vdW-DF-C09 predicts that germanium incorporated on the gallium sublattice (Ge$_{Ga}$) (site 6 of 7) in Ga$_7$P$_6$As (No. 160) (1/21 substitution) (remark: doubtful: it includes the strain energy of another functional's geometry) has an energy of substitution of 1.60 eV.